PBEsol predicts that Ca6SeTe5 (C2/m) has a heat of formation of -1.7 eV/atom.